Compound, System, Functional, Remark, Result
N(CH₃)₂* release from Mo((CH₃)₃CN)2(N(CH₃)₂)2* to form Mo((CH₃)₃CN)2(N(CH₃)₂)* on Mo(321) bearing a coadsorbed H layer of 7.8 atoms per nm², simulation cell of 1.67 nm² in the surface plane, harmonic transition-state theory on rev-vdW-DF2, "this method missed its lab check on clean surfaces' barriers; the barrier may be far too high, as the path may not begin at the reactant's lowest pose; the saddle has no imaginary mode on a rigid slab; may be too fast, as any rise to the separated fragments isn't counted", "log10 of the forward rate constant in s⁻¹ (200 °C) 7.7; log10 of the forward rate constant in s⁻¹ (300 °C) 8.4; log10 of the forward rate constant in s⁻¹ (400 °C) 8.8; log10 of the reaction probability per collision from the gas (300 °C, if the layer doesn't block it) 0.0"
H₂* → 2 H* on Rh(211) with 2.2 nm⁻² of preadsorbed MeCp, simulation cell of 1.78 nm² in the surface plane, harmonic transition-state theory on RPBE//rev-vdW-DF2, "an adsorbed state may be short-lived; it may split as it lands; no saddle, as the path falls straight to the products", log10 of the forward rate constant in s⁻¹ (200 °C) 11.5; log10 of the forward rate constant in s⁻¹ (300 °C) 11.8; log10 of the forward rate constant in s⁻¹ (400 °C) 11.9
reaction Ru(dmpd)2* + O* → Ru(CH3C(CH)CHC(CH2)CH3)(dmpd)* + OH* on Ru(0001), "dmpd: 2,4-dimethylpentadienyl", harmonic transition-state theory on optB88-vdW//rev-vdW-DF2, "the same calculation in rev-vdW-DF2 missed its lab check on barriers; a lower path, on which other bonds change too, may exist; the barrier may be far too high, as the path may not begin at the reactant's lowest pose", "log10 of the forward rate constant in s⁻¹ (200 °C, per site at unit coverages) -2.3; log10 of the forward rate constant in s⁻¹ (300 °C, per site at unit coverages) 0.4; log10 of the forward rate constant in s⁻¹ (400 °C, per site at unit coverages) 2.3"
reaction HCOOH* → HCO* + OH* on Ir(111) precovered with 2.5 Me-amd per nm², "1.61 nm² cell, Me-amd: N,N'-dimethylacetamidinate", harmonic transition-state theory on RPBE//rev-vdW-DF2, -, "log10 of the forward rate constant in s⁻¹ (200 °C) -0.9; log10 of the forward rate constant in s⁻¹ (300 °C) 1.0; log10 of the forward rate constant in s⁻¹ (400 °C) 2.4; log10 of the backward rate constant in s⁻¹ (300 °C, per site at unit coverages) 7.0"